scalar-relativistic r2SCAN run on an isolated pair of neutral V and Tl atoms, lowest electronic state found, relative to the separate atoms (remark: not checked against measurements) finished: energy relative to the separated atoms at R = 0.3 Å = 10357.6 eV, energy relative to the separated atoms at R = 0.35 Å = 6914.1 eV, energy relative to the separated atoms at R = 0.4 Å = 4724.1 eV, energy relative to the separated atoms at R = 0.45 Å = 3333.6 eV, energy relative to the separated atoms at R = 0.5 Å = 2422.7 eV, energy relative to the separated atoms at R = 0.6 Å = 1342.4 eV
harmonic transition-state theory on RPBE//rev-vdW-DF2 run on reaction Rh(chd)* + O* → Rh* + cyclo[CH(O)CHCH2CH2CHCH]* on Rh(211), chd: 1,3-cyclohexadiene (remark: the barrier may be too low, as DFT didn't follow the whole path) finished: log₁₀(k1/s⁻¹), forward step, per site with θ = 1 for each adsorbed reactant, T = 200 °C = -17.9, log₁₀(k1/s⁻¹), forward step, per site with θ = 1 for each adsorbed reactant, T = 300 °C = -12.6, log₁₀(k1/s⁻¹), forward step, per site with θ = 1 for each adsorbed reactant, T = 400 °C = -8.8, 300 °C reverse rate constant per site at unit coverages, log10(k/s⁻¹) = 1.4
r2SCAN run on a-InGaZnO (In:Ga:Zn = 2:1:2), O atom (bonded to 2 In, 1 Ga and 1 Zn; 2.78 Å from the defect) at an O vacancy (charge 0; the missing O was bonded to 1 In, 1 Ga and 2 Zn; nearest metals Zn at 1.5 Å, Ga at 1.7 Å, In at 1.9 Å, Zn at 2.6 Å and Zn at 3.6 Å) (remark: not checked against measurements; a learned potential made the glass; with the core hole its sign may differ) finished: O 1s binding energy shift without final-state effects, relative to the O average in the defect-free film = -0.68 eV, O 1s binding energy shift without final-state effects, relative to the same atom in the absence of the defect = 0.01 eV
PBE0-D3(BJ)//ωB97X-D3(BJ) run on gaseous SiCl3(NH2), name: aminotrichlorosilane (remark: not checked against measurements) finished: first vertical ionization energy = 10.41 eV, IE_ad = 9.86 eV, EA (adiabatic) = 0.44 eV, vertical detachment energy (VDE) of the anion = 2.66 eV
r2SCAN+rVV10 run on Si(100)-(2×1):H with one H per dimer atom, full inhibitor layer of ethanol (bound by EtOH → C2H5O* + H*, opening a bond of the surface), 3.4 molecules per nm² in a 1.18 nm² surface cell (remark: this method missed its lab check on layers' densities and losses; this layer may not form) finished: average ΔE of reaction per molecule = -0.79 eV, reaction energy for re-adsorption of the most weakly bound molecule = -0.60 eV
HSE06 run on A-type La₂O₃, point defect Al(La), charge -1, spin 1/2, about Cs symmetry, nucleus: La with 7 O at 2.35 to 2.70 Å, 6.81 Å from the atom with the most spin (remark: the cell is far too small for this state) finished: Voronoi atomic spin population ρ = 0.003 electrons, d-orbital spin population in the atom's PAW sphere = 0.002 electrons, Nf↑ − Nf↓ in the atom's PAW sphere = 0.001 electrons
r2SCAN + T-matrix and Boltzmann transport run on Ga1 In1 O4 Zn1 in R3m, point defect B(Ga), ordered structure, charge state +2, off-center B, free-carrier scattering neglected, defect concentration 1 × 10²⁰ cm⁻³ (remark: this method missed its lab check on dopants that give free carriers; the defect's scattering is probably a little low; the real, disordered material conducts heat much less well) finished: avg. phonon-defect relaxation rate 1/τ_def (f = 0.5 THz) = 0.098 ns⁻¹, avg. phonon-defect relaxation rate 1/τ_def (f = 1 THz) = 1.5 ns⁻¹, avg. phonon-defect relaxation rate 1/τ_def (f = 1.5 THz) = 9.0 ns⁻¹, avg. phonon-defect relaxation rate 1/τ_def (f = 2 THz) = 38 ns⁻¹, avg. phonon-defect relaxation rate 1/τ_def (f = 3 THz) = 92 ns⁻¹, avg. phonon-defect relaxation rate 1/τ_def (f = 4 THz) = 98 ns⁻¹
ωB97M-V/C-PCM//B3LYP-D4 run on oxidative reaction between the HO₂⁻ ion and the Si–H bond of SiH(SiH₃)₂–H (a molecular model of silicon) in aqueous medium, explicit solvation by 3 extra waters, 1 molar etchant, oxidation in more than one elementary step (remark: this method missed its lab check; the change with temperature is unreliable; probably too high, as this functional overestimates saddles with a long O-O bond) finished: log10 of the per-bond transition state theory rate in s⁻¹ at 80 °C in 1 M etchant = -0.1
ωB97M-V//ωB97X-D3(BJ) run on gas-phase dissociation Co(allyl)(CO)⁻ → Co(CO) + allyl⁻ (remark: not checked against measurements; spin-contaminated) finished: dissociation energy at 0 K = 3.14 eV
LDA on r2SCAN+rVV10 geometries run on the 180° domain wall on (010) in polar orthorhombic (Pca21) ZrO2, with the tetragonal pattern reversed and the polar layers in register, which is locally Pbca, strained across the polar axis by 0% along a and +1.5% along b (remark: not checked against measurements) finished: domain wall energy per unit area = -13.5 mJ/m², barrier to translate the whole wall by one step with each O remaining in its original cation tetrahedron = 446.0 mJ/m²
r2SCAN + transition-state theory with a kT/h prefactor run on Ga DB backed by three N atoms near the interface of SiO₂ with the polar faces of GaN, 0.7 Å into the GaN from interface 1, the Ga face, (0001), of GaN against SiO2, total charge 0, reaction: Ga• + H2O → Ga-OH + H (remark: one path at one site in one model; the released atom ends up bonded, not free; more than one step, with one saddle converged; not checked against measurements) finished: common logarithm of the forward rate coefficient in s⁻¹, with zero-point correction, at 125 °C = -6.2, common logarithm of the forward rate coefficient in s⁻¹, with zero-point correction, at 400 °C = 1.8
rev-vdW-DF2//r2SCAN+rVV10 run on clean (0001) surface of ruthenium, tetrakis(dimethylamido)titanium adsorbed on a full inhibitor layer of aniline (bound by aniline → C6H6N* + ½ H2; 1.9 per nm²), cell footprint 1.57 nm² (remark: not checked against measurements) finished: energy of molecular adsorption, with negative values meaning bound = -0.81 eV
transition-state theory on optB88-vdW//r2SCAN+rVV10 run on β-Si₃N₄(0001) surface with OH and NH densities of 6.0 and 6.0 nm⁻², respectively, tetrakis(dimethylamido)hafnium adsorbed on a full inhibitor layer of (dimethylamino)trimethylsilane (bound by SiMe3(NMe2) + H* → SiC3H9* + C2H7N; 2.0 per nm²), less one molecule per cell,, cell footprint 1.50 nm², gas pressure set to 10 Pa (remark: not checked against measurements; the slab has a lower form; with estimated vibrations) finished: log10 of the equilibrium fractional coverage by the intact molecule at 250 °C, ignoring reactions = -1.1
transition-state theory on rev-vdW-DF2//r2SCAN+rVV10 run on bare Cu(111), benzaldehyde adsorbed, 0.88 nm² cell, gas at 10 Pa (remark: this method missed its lab check on desorption) finished: log10 of the equilibrium fractional coverage by the intact molecule at 250 °C, ignoring reactions = -9.3
transition-state theory on rev-vdW-DF2//r2SCAN+rVV10 run on clean (110) surface of tungsten, reaction Hf(NMe2)4 → Hf(NMe2)3* + NMe2* (Hf(NMe2)4 = tetrakis(dimethylamido)hafnium) at a full inhibitor layer of butyl(dimethylamino)dimethylsilane (bound by SiMe2(nBu)(NMe2) → SiC8H20N* + ½ H2; 2.0 per nm²), less one molecule per cell,, cell footprint 1.48 nm², gas pressure set to 10 Pa (remark: not checked against measurements; from a constrained structure, not a true saddle; the product can fall back, so it assumes a further step that takes 1 s; the top may be a constrained point on the way into the layer; with estimated vibrations) finished: log10 of the net rate per site in s⁻¹ at 150 °C, ignoring competing reactions = -4.0, log10 of the net rate per site in s⁻¹ at 250 °C, ignoring competing reactions = -6.7, log10 of the net rate per site in s⁻¹ at 350 °C, ignoring competing reactions = -8.8
rev-vdW-DF2 run on Al/Ir-terminated IrAl(110) with adsorbed CH₃O finished: net QTAIM charge on the adsorbate = -0.80 e, work-function difference between the surface with and without the adsorbate, one adsorbate per 1.02 nm² = -0.62 eV, largest harmonic frequency of the adsorbed species = 3033 cm-1
r2SCAN+rVV10//rev-vdW-DF2 run on adsorbed TaNF on ε-TaN(101̄1) (N termination) (remark: the same calculation in rev-vdW-DF2 missed its lab check) finished: energy of formation from Ta(s), HF(g), NH₃(g) and H₂(g) = -3.20 eV
rev-vdW-DF2 with HSE06 band edges run on Dy2O3 in Ia-3, interstitial Ta, with the pure elements as reservoirs (remark: a lower state may be missing; an unsure finite-size correction; the guest's 4f shell is frozen; not checked against measurements) finished: midgap formation energy = 2.69 eV, favored charge state for the Fermi level at the gap center = 5 e
harmonic transition-state theory on optB88-vdW//rev-vdW-DF2 run on loss of one I atom from adsorbed WI₃ to the surface, forming WI₂* and I*, on Si-terminated WSi₂(112) in the tetragonal phase (remark: the same calculation in rev-vdW-DF2 missed its lab check on barriers) finished: log10 k_fwd (s⁻¹) at 200 °C = 11.8, log10 k_fwd (s⁻¹) at 300 °C = 11.9, log10 k_fwd (s⁻¹) at 400 °C = 11.9, 300 °C reverse rate constant per site at unit coverages, log10(k/s⁻¹) = 10.1
HSE06 ΔSCF on HSE06+D3(BJ) geometries run on amorphous HfO₂ film on a monolayer of MoS₂, O atom (bonded to 1 O at 1.46 Å and 3 Hf at 2.21 to 2.38 Å; 1.5 Å from the defect's centre; 2.7 Å into the amorphous HfO2 from the interface) at an O dangling bond (backed by two Hf) (charge +1; 1.8 Å into the amorphous HfO2 from the interface) in a stack (remark: atoms' shifts narrowly missed their lab check; one small model of the interface) finished: O 1s core-level shift with respect to the mean binding energy in the interior of a-HfO₂ without the defect = 2.89 eV
HSE06 ΔSCF on r2SCAN+rVV10 geometries run on amorphous Al₂O₃ with a surface OH density of 7.2 nm⁻², C atom (bonded to 3 H and Si; one of 3 alike) of intact adsorbed SiMe3F, coverage = 0.90/nm2 (remark: its lab check passed, but had no case like this; one small patch, and a learned potential made the glass; the surface is metastable, as it has a lower form) finished: C 1s core ionization energy (relative to the vacuum level of the surface with no adsorbate, calibrated using one experimental peak) = 290.00 eV
HSE06-D3(BJ)//r2SCAN+rVV10 run on fluorine-terminated bixbyite-type Y₂O₃(111) with a F surface density of 3.1 nm⁻², reaction Y* + 3 F* + 2 Hhfac(g) → Y vacancy + YF(hfac)2(g) + 2 HF(g) at a top Y atom (originally bonded to 3 O and 3 F), simulation cell with a 1.94 nm² cross-section parallel to the surface (remark: r2SCAN+rVV10 missed its lab check on which materials etch) finished: overall ΔE per removed atom = 7.13 eV
r2SCAN run on anatase TiO₂ in I4₁/amd, point defect Nb(Ti) finished: Bader charge of the Nb atom in charge state +1 = 2.92 e
r2SCAN+rVV10//rev-vdW-DF2 run on reaction Ti(CH3NCH2)(N(CH3)2)2(Cp)* → Ti(N(CH3)2)2(Cp)* + CH3NCH2* on Al-terminated γ-TiAl(110) (remark: the same calculation in rev-vdW-DF2 missed its lab check; the energy of spin polarization is rev-vdW-DF2's; the program warned about an electronic state; may be too high, as its change with spin is borrowed; the slab's lower magnetic state isn't used) finished: barrier height from the adsorbed reactant to the transition state = 0.44 eV